First-principles data

## tetragonal Pt₂O₃Cl₂ (I4₁)
HSE06 results
calculated E_gap: 2.2 eV

## monoclinic AgMg₂InTe₄ (Pc)
r²SCAN results
net magnetic moment μ: 0.0 μ_B/atom

## monoclinic GdBrCl₂ (Cm)
r2SCAN+rVV10 results
mass density: 3.91 g cm⁻³
formation energy ΔEcp relative to the most competing phases: 56 meV/atom
E_coh: 4.54 eV/atom

## monoclinic AsTe₃ (C2/m), nonmagnetic calculation
r2SCAN+rVV10 results
mass density: 6.39 g cm⁻³
E_coh: 2.59 eV/atom

## TiN on 1.8 nm HfO2 and 0.4 nm SiO2, oxygen plane with 3 N, contact plane with 4 Pt
VASP (PBE) results
threshold voltage (Vt): 0.935 V
log₁₀ Jg: -8.29 A/cm²
channel carrier density ns: 0.000173 10¹²/cm²
EWF: 5.12 eV

## α-NaNH2 (Fddd)
r²SCAN results
formation energy from the elements: -0.4 eV/atom
observed: formation enthalpy = -123.8 kJ/mol (298.15 K)

## tetragonal thulium nickel borocarbide (I4/mmm)
r²SCAN results
mass density: 8.44 g cm⁻³
formation energy ΔEcp relative to the most competing phases: -37 meV/atom
total DOS at the Fermi energy: 0.56 per eV per atom

## ZrO2: monoclinic ZrO2 with 1 Nb added, and 2 O and 1 Zr removed, in charge state +2, structure 3f1808
Our DFT code (PBEsol) results
energy referenced to the starting point: 0.21 eV

## trigonal Mg₂BeF₆ (P3̄1m)
r²SCAN results
formation energy from the elements: -3.5 eV/atom

## rock-salt vanadium monohydride
r²SCAN results
largest local moment: 0.10 μB
saturation magnetic polarisation Js: 0.10 T
absolute spin polarisation at the Fermi level: 8 %

## H dissolved in W with a vacancy fraction of 25 ppm under −1 GPa at T = 500 °C
GGA-PBE results
remark: positive pressure is hydrostatic tension
migration energy: 0.160 eV
trap binding energy Eb: 1.30 eV

## cubic Hf₂TiRe(100) slab (Fm3̄m)
r2SCAN+rVV10 results
surface energy γ: 2.5 J/m2